Calculated properties

PBEsol run on Al (aluminium) (Fm-3m, No. 225), atomic hydrogen adsorbed on the (111) surface, H adsorbed mid-terrace on unreconstructed vicinal (332), coordinated to 1 terrace Al, close-packed B-type steps (triangular microfacet), terrace width 13.1 Å, one H per 8.5 Å of step finished: height relative to the unrelaxed terrace = 1.93 Å, shortest H-Al interatomic distance = 1.63 Å
PBEsol run on Cu (Fm-3m), solute Ge on the (111) surface, unreconstructed, with the A step (close-packed, with a square microfacet), on the vicinal (557) surface with terraces 12.4 Å wide, one Ge per 7.6 Å of step, with Ge in place of a top-layer Cu atom in the terrace's middle finished: height relative to the unrelaxed terrace = 0.15 Å, shortest Ge-Cu interatomic distance = 2.51 Å
PBEsol run on Ru (P63/mmc), adsorbed atomic S on the (0001) surface, unreconstructed, with the B step (close-packed, with a triangular microfacet), on the vicinal (01-19) surface with terraces 10.5 Å wide on average, between A and B steps in turn, one S per 8.1 Å of step, with S in the terrace's middle, in an hcp hollow, bonded to 3 Ru of the terrace finished: height relative to the unrelaxed terrace = 1.60 Å, shortest S-Ru interatomic distance = 2.28 Å